Simulation summary

At the SevenNet-0 (machine-learned potential) level, a neutral Fe-on-Ni antisite (14-fold site) in YFe4Ni8 [C2/m] (26-atom cell, from the pure elements) shows a defect formation energy of 0.0 eV.
According to r²SCAN, an Y$_\text{La}$ center in LaCoIn$_{5}$ [P4/mmm, no. 123] (1 in 4) has an energy of substitution of 0.2 eV.
At the LDA level, 5H-CaAlSi [P$\bar{6}$m2, no. 187] shows a near-Fermi-level density of states (DOS, window half-width ≈ 0.4 eV) of 0.352 states/eV per atom.
According to PET-OMat-S (machine-learned potential), Si substituting for In (site 5 of 5) in In5GaAs3Sb3 [Pmm2] (1 in 10) has an energy of substitution of 0.9 eV.